Calculated properties

Task: estimate the DFT-r2SCAN result for Ag4Si5O12 in I-4.
Answer: magnetization M 0.00 μB/atom

Task: estimate the evGW0 result for SbAsTe₃ in R3m, #160.
Answer: calculated bandgap energy 0.32 eV

Q: What does r²SCAN+rVV10 give for the (102) surface of CoTe3 in Pnnm (no spin)?
A: The surface energy γ is 0.54 J m-2.

Q: What does r²SCAN+rVV10 give for Cu₂InAlSe₃S in P1, #1?
A: The magnetization M is 0.00 μB/atom.

Q: What does r²SCANh give for SmY₃Ti₄O₁₄ in R3̄m, #166?
A: The mass density is 5.36 g/cm3 and the signed distance to the hull of all other phases (positive above) is 10 meV per atom.

Task: estimate the DFT-HSE06 result for Cd₃₁CmPTe₂₃S₈ in Cm, #8.
Answer: calculated direct band gap 1.51 eV

Task: estimate the DFT-r2SCAN result for the Ta₁₀C₉(113̄) surface in C2/m, #12.
Answer: surface energy γ 2.97 J m-2

Q: What does r²SCAN, over all directions give for DyLuCu₂O₄ in P2/m, #10?
A: The electron band mass is 0.72 m0.

Q: What does DFT-r2SCAN give for ScNbFeAl₃ in P6₃mc, #186?
A: The ΔHf is -0.38 eV atom⁻¹.

Q: What does DFT-r2SCAN give for Ti₆Ru₇Be in R3̄, #148?
A: The ΔHf is -0.74 eV atom⁻¹.

Q: What does DFT-r2SCAN give for Er₄Mg₃Si₂ in P2/m, #10?
A: The ΔHf is -0.40 eV atom⁻¹.

Task: estimate the DFT-r2SCAN result for Ba₂Ag₂O₅ in Pbam, #55.
Answer: ΔHf -1.42 eV atom⁻¹